Within LDA, MnP-type NiGe (+2.4% uniaxial strain along [100]) is found to have a density of states within about 0.2 eV of the Fermi level of 0.310 states/eV per atom.
A 2D sheet of GaSe was studied in CHGNet 0.3.0 (machine-learned potential), where its lowest optical phonon at the zone centre (negative if imaginary) equals -90.42 cm⁻¹.
Within PBEsol, Ti2VWMn4 (#166) is found to have an energy of formation of -0.30 eV/atom.
A 2D sheet of SnZrS4 was studied in HSE06@PBE, where its electron affinity equals 5.92 eV.